Simulation summary

Crystal; Space group; Theory; Result; measured
NaVSi2O6; C2/c; r²SCAN+U shifted to the HSE06 gap; "long-wavelength refractive index 1.72; high-frequency relative permittivity 2.95; index of refraction at 589 nm 1.74; long-wavelength birefringence 0.060; optical anisotropy Δn (589 nm) 0.068; Abbe's number 49"; -
CrCl2; Pnnm; r²SCAN+U shifted to the HSE06 gap; "long-wavelength refractive index 1.82; high-frequency relative permittivity 3.32; index of refraction at 589 nm 1.86; long-wavelength birefringence 0.098; optical anisotropy Δn (589 nm) 0.107; Abbe's number 26"; -
Be2CoF6; C2/c; r²SCAN+U shifted to the HSE06 gap; "long-wavelength refractive index 1.40; high-frequency relative permittivity 1.95; index of refraction at 589 nm 1.40; long-wavelength birefringence 0.007; optical anisotropy Δn (589 nm) 0.007; Abbe's number 100"; -
Pb3CrO6; Cmc21; r²SCAN+rVV10 shifted to the HSE06 gap; "long-wavelength refractive index 2.39; high-frequency relative permittivity 5.72; index of refraction at 589 nm 2.67; long-wavelength birefringence 0.133; optical anisotropy Δn (589 nm) 0.282; direct optical absorption onset E_onset at 1 μm⁻¹ 2.31 eV"; -
RbHgClF2; P4/mmm; r²SCAN shifted to the HSE06 gap; "long-wavelength refractive index 1.74; high-frequency relative permittivity 3.03; index of refraction at 589 nm 1.79; long-wavelength birefringence 0.150; optical anisotropy Δn (589 nm) 0.173; direct optical absorption onset E_onset at 1 μm⁻¹ 3.81 eV"; -
KYMgSe3; Cmcm; r²SCAN+rVV10 shifted to the HSE06 gap; "long-wavelength refractive index 2.21; high-frequency relative permittivity 4.90; index of refraction at 589 nm 2.33; long-wavelength birefringence 0.101; optical anisotropy Δn (589 nm) 0.133; Abbe's number 13"; -
Rb2Ni3S4; P63/mmc; r²SCAN shifted to the HSE06 gap; "long-wavelength refractive index 2.33; high-frequency relative permittivity 5.44; index of refraction at 589 nm 2.55; long-wavelength birefringence 0.155; optical anisotropy Δn (589 nm) 0.154; direct optical absorption onset E_onset at 1 μm⁻¹ 2.66 eV"; -
Hg3GeO4; P1; r²SCAN+rVV10 shifted to the HSE06 gap; "long-wavelength refractive index 2.26; high-frequency relative permittivity 5.10; index of refraction at 589 nm 2.39; long-wavelength birefringence 0.424; optical anisotropy Δn (589 nm) 0.514; Abbe's number 11"; -
Rb3Nb2S11; P21/c; r²SCAN+rVV10 shifted to the HSE06 gap; "long-wavelength refractive index 2.32; high-frequency relative permittivity 5.40; index of refraction at 589 nm 2.55; long-wavelength birefringence 0.131; optical anisotropy Δn (589 nm) 0.141; direct optical absorption onset E_onset at 1 μm⁻¹ 2.38 eV"; -
Na6O(SO4)2; Fm-3m; r²SCAN shifted to the HSE06 gap; "long-wavelength refractive index 1.52; high-frequency relative permittivity 2.31; index of refraction at 589 nm 1.53; Abbe's number 53; direct optical absorption onset E_onset at 1 μm⁻¹ 4.75 eV; calculated absorption onset relative to the band gap 0.05 eV"; -
C18H28FeN14O2Se2; P-1; r²SCAN+rVV10 shifted to the HSE06 gap; "long-wavelength refractive index 1.77; high-frequency relative permittivity 3.12; index of refraction at 589 nm 1.80; long-wavelength birefringence 0.217; optical anisotropy Δn (589 nm) 0.243; Abbe's number 27"; -
Bi3PoCl7; P3m1; r²SCAN shifted to the HSE06 gap + spin-orbit coupling; "long-wavelength refractive index 2.45; high-frequency relative permittivity 6.02; index of refraction at 589 nm 3.31; long-wavelength birefringence 0.184; optical anisotropy Δn (589 nm) 1.008; direct optical absorption onset E_onset at 1 μm⁻¹ 1.97 eV"; -
K2SeS2O6; P21/c; r²SCAN shifted to the HSE06 gap; "long-wavelength refractive index 1.68; high-frequency relative permittivity 2.82; index of refraction at 589 nm 1.71; long-wavelength birefringence 0.133; optical anisotropy Δn (589 nm) 0.152; Abbe's number 31"; -
GdTa3O9; Pnma; r²SCAN shifted to the HSE06 gap; "long-wavelength refractive index 2.18; high-frequency relative permittivity 4.76; index of refraction at 589 nm 2.24; long-wavelength birefringence 0.077; optical anisotropy Δn (589 nm) 0.089; Abbe's number 31"; -
Ba4Bi2O; I4mm; r²SCAN+rVV10 shifted to the HSE06 gap; "long-wavelength refractive index 2.97; high-frequency relative permittivity 8.84; index of refraction at 589 nm 3.67; long-wavelength birefringence 0.068; optical anisotropy Δn (589 nm) 0.480; direct optical absorption onset E_onset at 1 μm⁻¹ 1.09 eV"; -
BaAl2Si2O8; P-3; r²SCAN shifted to the HSE06 gap; "long-wavelength refractive index 1.56; high-frequency relative permittivity 2.43; index of refraction at 589 nm 1.57; long-wavelength birefringence 0.007; optical anisotropy Δn (589 nm) 0.007; Abbe's number 74"; BaAl2Si2O8 (celsian, C2/c): refractive index 1.59 (at 589 nm, mean over optical directions), size of the birefringence 0.01 (at 589 nm)
Na3SiS3; P21/c; r²SCAN shifted to the HSE06 gap; "long-wavelength refractive index 2.01; high-frequency relative permittivity 4.05; index of refraction at 589 nm 2.09; long-wavelength birefringence 0.078; optical anisotropy Δn (589 nm) 0.084; Abbe's number 19"; -
TaTe4I; P-1; r²SCAN+rVV10 shifted to the HSE06 gap; "long-wavelength refractive index 4.01; high-frequency relative permittivity 16.1; index of refraction at 589 nm 3.58; long-wavelength birefringence 0.853; optical anisotropy Δn (589 nm) 2.551; direct optical absorption onset E_onset at 1 μm⁻¹ 0.83 eV"; -
C18H20N4O6; P-1; r²SCAN+rVV10 shifted to the HSE06 gap; "long-wavelength refractive index 1.75; high-frequency relative permittivity 3.08; index of refraction at 589 nm 1.80; long-wavelength birefringence 0.434; optical anisotropy Δn (589 nm) 0.490; Abbe's number 22"; -
K2InBiO; P21/m; r²SCAN+rVV10 shifted to the HSE06 gap; "long-wavelength refractive index 2.83; high-frequency relative permittivity 8.01; index of refraction at 589 nm 2.88; long-wavelength birefringence 0.975; optical anisotropy Δn (589 nm) 0.586; direct optical absorption onset E_onset at 1 μm⁻¹ 0.79 eV"; -
BaWTeO5F2; P21/c; r²SCAN shifted to the HSE06 gap; "long-wavelength refractive index 1.94; high-frequency relative permittivity 3.78; index of refraction at 589 nm 1.99; long-wavelength birefringence 0.114; optical anisotropy Δn (589 nm) 0.135; Abbe's number 27"; -
EuReH9; P63/mmc; r²SCAN shifted to the HSE06 gap; "long-wavelength refractive index 2.07; high-frequency relative permittivity 4.29; index of refraction at 589 nm 2.19; long-wavelength birefringence 0.098; optical anisotropy Δn (589 nm) 0.165; direct optical absorption onset E_onset at 1 μm⁻¹ 2.48 eV"; -
C2H7N7; Pnma; r²SCAN+rVV10 shifted to the HSE06 gap; "long-wavelength refractive index 1.60; high-frequency relative permittivity 2.56; index of refraction at 589 nm 1.62; long-wavelength birefringence 0.257; optical anisotropy Δn (589 nm) 0.271; Abbe's number 48"; -
Rb4Ce3S8; R-3m; r²SCAN+rVV10 shifted to the HSE06 gap; "long-wavelength refractive index 2.21; high-frequency relative permittivity 4.91; index of refraction at 589 nm 2.62; long-wavelength birefringence 0.224; optical anisotropy Δn (589 nm) 0.515; direct optical absorption onset E_onset at 1 μm⁻¹ 2.08 eV"; -
NiV3(PO4)6; P1; r²SCAN+U shifted to the HSE06 gap; "long-wavelength refractive index 2.21; high-frequency relative permittivity 4.90; index of refraction at 589 nm 2.62; long-wavelength birefringence 0.136; optical anisotropy Δn (589 nm) 0.376; direct optical absorption onset E_onset at 1 μm⁻¹ 1.97 eV"; -
orthorhombic germanium selenide; -; r²SCAN+rVV10 shifted to the HSE06 gap; "long-wavelength refractive index 3.52; high-frequency relative permittivity 12.4; index of refraction at 589 nm 4.50; long-wavelength birefringence 0.092; optical anisotropy Δn (589 nm) 0.383; direct optical absorption onset E_onset at 1 μm⁻¹ 1.86 eV"; refractive index 4.25 (at 589 nm)
AgVO(AsO4); C2/c; r²SCAN+U shifted to the HSE06 gap; "long-wavelength refractive index 2.29; high-frequency relative permittivity 5.23; index of refraction at 589 nm 2.45; long-wavelength birefringence 0.543; optical anisotropy Δn (589 nm) 0.595; direct optical absorption onset E_onset at 1 μm⁻¹ 1.84 eV"; -
Hg3TiO2F6; R-3m; r²SCAN+rVV10 shifted to the HSE06 gap; "long-wavelength refractive index 1.89; high-frequency relative permittivity 3.55; index of refraction at 589 nm 1.93; long-wavelength birefringence 0.217; optical anisotropy Δn (589 nm) 0.241; direct optical absorption onset E_onset at 1 μm⁻¹ 4.16 eV"; -
MgBr2·H2O; Pnma; r²SCAN+rVV10 shifted to the HSE06 gap; "long-wavelength refractive index 1.74; high-frequency relative permittivity 3.02; index of refraction at 589 nm 1.77; long-wavelength birefringence 0.018; optical anisotropy Δn (589 nm) 0.020; Abbe's number 41"; -
RbPu(SO4)2; P2/c; r²SCAN shifted to the HSE06 gap; "long-wavelength refractive index 1.60; high-frequency relative permittivity 2.54; index of refraction at 589 nm 1.61; long-wavelength birefringence 0.033; optical anisotropy Δn (589 nm) 0.036; Abbe's number 74"; -
Na2NiGaF7; Imma; r²SCAN+U shifted to the HSE06 gap; "long-wavelength refractive index 1.43; high-frequency relative permittivity 2.03; index of refraction at 589 nm 1.43; long-wavelength birefringence 0.007; optical anisotropy Δn (589 nm) 0.007; Abbe's number 81"; -
SrTe2; Pnma; r²SCAN+rVV10 shifted to the HSE06 gap; "long-wavelength refractive index 4.11; high-frequency relative permittivity 16.9; index of refraction at 589 nm 4.21; long-wavelength birefringence 1.667; optical anisotropy Δn (589 nm) 1.534; direct optical absorption onset E_onset at 1 μm⁻¹ 1.09 eV"; -